DFT results

When monoclinic NbSn2S6 in C2/m is calculated with r²SCAN+D3(BJ), the formation energy is -0.76 eV per atom.